Q: What does r²SCAN+rVV10 give for Ni2PtSe6 (C2/m)?
A: The states at Fermi level with spin-orbit coupling is 0.44 per eV per atom.

Q: What does r2SCAN give for Y₂Fe₃Ni (R-3m)?
A: The formation energy is -0.06 eV/atom.

Task: estimate the r²SCAN+U shifted to the HSE06 gap result for Ca2CoWO6 (P21/c).
Answer: onset of direct absorption at 1 per μm 3.81 eV, computed onset above band gap 0.22 eV, onset of direct absorption at 10 per μm 4.14 eV, direct absorption at 589 nm 0.00 per μm and efficiency of an ideal solar cell 0.5 μm thick by direct absorption 0.3 %

Task: estimate the r2SCAN result for MgFe₄Al₈ (I4/mmm).
Answer: unscreened plasma energy of free electrons 4.36 eV, least unscreened plasma energy over polarisations 3.33 eV, lowest plasmon 17.50 eV, plasmonic quality −ε1/ε2 at 633 nm 0.00, sunlight absorbed by an opaque piece 43 % and daylight through a 10 nm film 29 %